Calculated properties

## LuAlTa₂O₈ (P2, No. 3)
PBEsol results
transverse speed of sound in a polycrystal: 2.800 km/s
elastic Debye temperature: 417.8 K

## Mg₄CoRh₃Si₂ (Amm2, No. 38)
MACE-MPA-0 (machine-learned potential) results
transverse speed of sound in a polycrystal: 2.646 km/s
elastic Debye temperature: 353.8 K

## Zn₃PbSe₄ (Pm3̄m, No. 221)
PBEsol results
transverse speed of sound in a polycrystal: 2.120 km/s
elastic Debye temperature: 255.6 K

## Na₂LaSbTeS₃ (Pm, No. 6)
PBEsol results
transverse speed of sound in a polycrystal: 2.195 km/s
elastic Debye temperature: 246.6 K

## Y₆Co₃PdAu₂C₃ (C2/m, No. 12)
PET-OMat-S (machine-learned potential) results
transverse speed of sound in a polycrystal: 2.640 km/s
elastic Debye temperature: 334.3 K

## Nb₃W₆Ta₂Mo (Immm, No. 71)
PET-OMat-S (machine-learned potential) results
transverse speed of sound in a polycrystal: 2.286 km/s
elastic Debye temperature: 298.4 K

## FeCuSb₂Te₂ (Pmc2₁, No. 26)
PET-OMat-S (machine-learned potential) results
remark: not the ground state
transverse speed of sound in a polycrystal: 1.395 km/s
elastic Debye temperature: 151.7 K

## ordered BeMg₂.₅Zn₀.₅S₄ (C2, No. 5)
MACE-MPA-0 (machine-learned potential) results
transverse speed of sound in a polycrystal: 3.287 km/s
elastic Debye temperature: 401.8 K

## Rh₃Ni (Pmmm, No. 47)
PBEsol results
transverse speed of sound in a polycrystal: 3.461 km/s
elastic Debye temperature: 490.8 K

## ordered ZnP₀.₅Sb₀.₇₅As₀.₇₅ (P1, No. 1)
PET-OMAD-S (machine-learned potential) results
transverse speed of sound in a polycrystal: 2.142 km/s
elastic Debye temperature: 247.6 K

## Ni₅Pt₃Sn₈ (C2/m, No. 12)
PET-OMat-S (machine-learned potential) results
transverse speed of sound in a polycrystal: 1.910 km/s
elastic Debye temperature: 240.5 K

## Zr₄Pd₂Bi₃Sb₃ (Fmm2, No. 42)
PET-OMat-S (machine-learned potential) results
transverse speed of sound in a polycrystal: 1.736 km/s
elastic Debye temperature: 202.4 K

## ordered Al₀.₅In₀.₅VO₄ (C2/m, No. 12)
MACE-MPA-0 (machine-learned potential) results
transverse speed of sound in a polycrystal: 3.541 km/s
elastic Debye temperature: 500.1 K

## Cu₂Ni₃Pd₂ (Cm, No. 8)
EAM (force field) results
transverse speed of sound in a polycrystal: 2.137 km/s
elastic Debye temperature: 308.4 K

## ordered HfPt₆Al₀.₅Ga₀.₅ (I4/mmm, No. 139)
SevenNet-l3i5 (machine-learned potential) results
transverse speed of sound in a polycrystal: 1.930 km/s
elastic Debye temperature: 257.3 K

## ordered Zr₂N₂Te₀.₇₅Se₀.₂₅ (Imm2, No. 44)
PET-OMAD-S (machine-learned potential) results
transverse speed of sound in a polycrystal: 3.185 km/s
elastic Debye temperature: 419.7 K